First-principles data

## (110)-oriented Cu<sub>2</sub>ZnSiSe<sub>2</sub>S<sub>2</sub> surface (C2, No. 5), a half layer of Se termination above Cu, from the bulk band edges
DFT-r2SCAN results
electron affinity χ: 4.35 eV

## (101)-oriented Ba<sub>3</sub>In<sub>2</sub>O<sub>6</sub> surface (I4/mmm, No. 139), InO termination above O, from the bulk band edges
DFT-HSE06 results
electron affinity χ: 2.79 eV

## (100)-oriented C<sub>10</sub>H<sub>20</sub>CaN<sub>2</sub>O<sub>8</sub>S<sub>2</sub> surface (P-1, No. 2), O termination above H (out of OH), a half layer of H, S, C, H, O (out of OH), 2 H, O, C and H, from the bulk band edges
DFT-HSE06 results
electron affinity χ: 2.09 eV

## (10-11)-oriented NaBaPdH<sub>3</sub> surface (P6<sub>3</sub>/mmc, No. 194), a half layer of Na termination above BaH, from the bulk band edges
DFT-HSE06 results
electron affinity χ: 0.59 eV

## (100)-oriented ferrous tetrafluoroborate surface (C2/m, No. 12), a half layer of F termination above B, a half layer of F and 2 F, from the bulk band edges
r2SCAN+U+rVV10 results
electron affinity χ: 5.02 eV

## (101)-oriented Mg<sub>2</sub>CdZnS<sub>4</sub> surface (I-42m, No. 121), a half layer of Mg termination above S, from the bulk band edges
DFT-r2SCAN results
electron affinity χ: 3.33 eV

## (100)-oriented Sr<sub>2</sub>Ti<sub>6</sub>O<sub>13</sub> surface (C2/m, No. 12), a half layer of O termination above Sr, from the bulk band edges
r2SCAN+U results
electron affinity χ: 2.43 eV

## (20-1)-oriented monoclinic yttria surface, O termination above O and 2 Y, from the bulk band edges
DFT-r2SCAN results
electron affinity χ: 1.94 eV
measured: Y2O3 (Ia-3): electron affinity 1.84 eV

## (001)-oriented CdGeAsP surface (Cc, No. 9), a half layer of AsP termination above CdGe, from the bulk band edges
DFT-r2SCAN results
electron affinity χ: 4.57 eV

## ZnIn3AsTe4 (P1), (2-10) surface, ending in ZnIn3AsTe3 over Te, from the bulk band edges
r2SCAN+rVV10 results
electron affinity χ: 4.27 eV

## AgC2N3 (Pnma), (010) surface, ending in AgC2N3 over AgC2N3, from the bulk band edges
DFT-HSE06 results
electron affinity χ: 2.20 eV

## Ag₂CuTaTe₄(001) (No. 111), half a layer of Cu termination above 2 Te, from the bulk band edges
r2SCAN+rVV10 results
electron affinity χ: 3.30 eV

## (31-1)-oriented Ba<sub>2</sub>Ti<sub>3</sub>O<sub>8</sub> surface (C2/m, No. 12), O termination above O and Ti, from the bulk band edges
DFT-r2SCAN results
electron affinity χ: 2.80 eV

## (010)-oriented HgCdSe<sub>2</sub> surface (Pmn2<sub>1</sub>, No. 31), CdSe termination above CdSe, from the bulk band edges
DFT-HSE06 results
electron affinity χ: 5.41 eV

## AlSiO<sub>3</sub>(OH) (P2<sub>1</sub>/c, No. 14), (10-2) slab, O termination above O and SiH, from the bulk band edges
DFT-r2SCAN results
electron affinity χ: 1.65 eV

## (112)-oriented Zr<sub>3</sub>SnO<sub>8</sub> surface (I-42m, No. 121), 2 O termination above O, from the bulk band edges
DFT-r2SCAN results
electron affinity χ: 2.85 eV